Computed values

* monoclinic AlHO$_{5}$S in C2/c, conduction electrons: r2SCAN with spin–orbit coupling Seebeck coefficient at 600 K and a carrier concentration of 1e+18 cm⁻³ -492 uV/K, Seebeck coefficient at 600 K and a carrier concentration of 1e+19 cm⁻³ -297 uV/K, Seebeck coefficient at 600 K and a carrier concentration of 1e+20 cm⁻³ -123 uV/K
* monoclinic S$_{3}$Sc$_{2}$ in C2/c, conduction electrons: HSE06 with spin–orbit coupling Seebeck coefficient at 600 K and a carrier concentration of 1e+18 cm⁻³ -580 uV/K, Seebeck coefficient at 600 K and a carrier concentration of 1e+19 cm⁻³ -386 uV/K, Seebeck coefficient at 600 K and a carrier concentration of 1e+20 cm⁻³ -215 uV/K, Seebeck coefficient at 600 K and a carrier concentration of 1e+21 cm⁻³ -76 uV/K